First-principles data

When LaLiBi2 (P4/nmm) (on the lattice of LaPdBi2) is calculated with HSE06, the density of states within about 0.2 eV of the Fermi energy is 0.237 states/eV per atom.

When Cu2Al (P4/nmm) is calculated with HSE06, the density of states within about 0.2 eV of the Fermi energy is 0.286 states/eV per atom.